According to PBE0-D3(BJ), the gas-phase reaction In(acnac) → In + acnac (acnac: 4-methylamino-3-penten-2-onato) has an In-N internuclear distance to the outgoing ligand in the undissociated reactant of 2.305 Å, an In-O internuclear distance to the outgoing ligand in the undissociated reactant of 2.188 Å, a total Mayer-Wiberg bond order to the leaving ligand of 0.98, a q_Bader(LG), reactant (LG = leaving group) of -0.69 e and a vertical electronic dissociation energy (unrelaxed fragments) of 414 kJ mol⁻¹.

According to PBE0-D3(BJ), the gas-phase reaction InBr3(NMe3) → InBr3 + NMe3 has an In-N internuclear distance to the outgoing ligand in the undissociated reactant of 2.292 Å, a total Mayer-Wiberg bond order to the leaving ligand of 0.38, a relaxed force constant (1/compliance constant) of the scissile bond of 103 N/m, a q_Bader(LG), reactant (LG = leaving group) of 0.15 e and a vertical electronic dissociation energy (unrelaxed fragments) of 168 kJ mol⁻¹.

According to PBE0-D3(BJ), the gas-phase reaction In(NH2) → In + NH2 has an In-N internuclear distance to the outgoing ligand in the undissociated reactant of 2.075 Å, a total Mayer-Wiberg bond order to the leaving ligand of 1.01, a relaxed force constant (1/compliance constant) of the scissile bond of 231 N/m, a q_Bader(LG), reactant (LG = leaving group) of -0.62 e and a vertical electronic dissociation energy (unrelaxed fragments) of 315 kJ mol⁻¹.

According to PBE0-D3(BJ), the gas-phase reaction InCl2(NEt2) → InCl2 + NEt2 has an In-N internuclear distance to the outgoing ligand in the undissociated reactant of 1.996 Å, a total Mayer-Wiberg bond order to the leaving ligand of 0.95, a relaxed force constant (1/compliance constant) of the scissile bond of 274 N/m, a q_Bader(LG), reactant (LG = leaving group) of -0.43 e and a vertical electronic dissociation energy (unrelaxed fragments) of 237 kJ mol⁻¹.